Computed values

DFT (PBEsol) gives Co<sub>3</sub>Au<sub>7</sub> (space group C2/m) a mean distance between the gold site and the 12 closest atoms of 2.801 Å.

r2SCAN meta-GGA gives Ag<sub>7</sub>Au (space group C2/m) a mean distance between the gold site and the 12 closest atoms of 2.906 Å.

r2SCAN meta-GGA gives Au<sub>5</sub>Cu<sub>3</sub> (space group I4mm) (remark: doubtful: two programs disagree under PBEsol) a mean distance between the gold site and the 12 closest atoms of 2.835 Å.

r2SCAN meta-GGA predicts that TaAu<sub>6</sub>Ni<sub>2</sub> (space group C2/m) has a mean distance between the gold site and the 12 closest atoms of 2.851 Å.